First-principles data

crystal  case  method  remark  O Bader charge (ground state) [e]  Bader atomic charge q(O) in the core-hole final state, hole charge counted [e]  range (max − min) of O 1s shifts over like atoms in the initial-state approximation [eV]
amorphous SiO2 bearing 4.1 OH groups per square nanometer  surface O atom (bonded to Si, and to Si of the adsorbate; 0.6 Å below the adsorbate-free surface's top heavy atom; one of 3 alike) beside the adsorbed product of the step O-H* + (O)2SiHCl* → (O)3SiH* + HCl (earlier: SiHCl3 binds at O-H and loses Cl as HCl, then the grafted group loses Cl as HCl to another O-H), surface coverage 0.69 nm⁻²  r2SCAN on r2SCAN+rVV10 geometries  one small patch, and a learned potential made the glass; the surface is metastable, as it has a lower form; the product may have lower forms  -1.61  -0.90  0.09